DFT results

Calculations on a substitutional Hg impurity in α-germanium (at the measured lattice, charge 0, spin 1, about C3v symmetry, nucleus: Ge with 3 Ge at 2.42 to 2.44 Å and 1 Hg at 2.57 Å, 2.57 Å from the atom with the most spin, mean of 3 alike) with HSE06 hybrid DFT (remark: the ground state is unsure; probably depends on the cell's size; sensitive to the k-mesh; the isotropic part lacks core polarization) yield a germanium-73 hyperfine tensor eigenvalue closest to zero of -6.38 MHz, a germanium-73 hyperfine tensor eigenvalue with the middle absolute value of -6.87 MHz and a ⁷³Ge A-tensor eigenvalue of largest magnitude of -22.3 MHz.